At the vdW-DF2 level, Ag1 C1 N1 O1 (R3m) shows a V/N of 16.3 Å³ per atom.
At the SevenNet-0 (machine-learned potential) level, BaAgPS4 (I-4) shows a frequency of the lowest Γ-point optical mode (negative values denote imaginary frequencies) of -46.69 cm⁻¹.
At the SevenNet-l3i5 (machine-learned potential) level, intermetallic TaMoCo8Al2 (P3m1) shows an E_f of -0.21 eV per atom.
At the PBEsol level, MnP-type molybdenum monoarsenide (+1.5% uniaxial strain along [010]) shows a D(E) averaged from about 0.2 eV below to about 0.2 eV above EF of 0.566 states/eV per atom, a strain energy of 2.023 meV per atom and a uniaxial stress σ (positive in tension) of 2.600 GPa.
At the PBEsol level, Hg6 S4 Se1 Te1 (P3m1) (-1% uniaxial strain along [11-20]) shows a calculated electronic band gap of 0.00 eV.
According to r2SCAN+rVV10, Hf1 Se2 Sn1 Te2 (Cm) (on the lattice of HfTiSe2Te2) has a D(E) averaged from about 0.2 eV below to about 0.2 eV above EF of 0.208 states/eV per atom.
At the rVV10 level, ordered In0.5Al1.5S0.5Te2.5 (Cm) shows a calculated minimum direct band gap of 0.836 eV.
According to MACE-MPA-0 (machine-learned potential), intermetallic Pd3Sn (P63/mmc) has an E_f of -0.48 eV per atom.
According to r²SCAN, Cu2Ag6In (Immm) has a V/N of 16.5 Å³ per atom.
At the MACE-MPA-0 (machine-learned potential) level, Cu3AsS3Se (Cm) (remark: without LO-TO splitting) shows a highest-frequency Γ mode without LO–TO splitting of 279 cm⁻¹.
At the rVV10 level, COTe (R3m) shows an orientationally averaged effective hole mass (harmonic average) of 1.407 m_0, a G_VRH of 5.03 GPa, a polycrystalline Young's modulus (Hill) of 12.72 GPa, an elastic tensor component C11 of 12.66 GPa and an elastic tensor component C12 of 5.00 GPa.
At the PBEsol level, C4H7BrINTe2 (Cc) (+2% uniaxial strain along [001], other dimensions held) (remark: doubtful) shows a conduction-band effective mass of 2.03 m_0.
According to r²SCAN, intermetallic Fe8Ag (I4/mmm) (spins ferromagnetic) has a D(E) averaged from about 0.2 eV below to about 0.2 eV above EF of 0.654 states/eV per atom, a spin polarisation of the electronic states near the Fermi level of -61.25 % and a largest local magnetic moment (spin contribution) of 2.840 μ_B.
At the SevenNet-l3i5 (machine-learned potential) level, Al5 N3 O3 (Pmm2) (remark: without LO-TO splitting) shows a highest-frequency Γ mode without LO–TO splitting of 980 cm⁻¹.
According to PBEsol, RhNiAgTi3 (Amm2) has an E_f of -0.30 eV per atom.
At the rev-vdW-DF2 level, the tungsten vanadium rhenium sulfide W2VReS8 (Imm2) shows an orientationally averaged effective hole mass (harmonic average) of 0.820 m_0.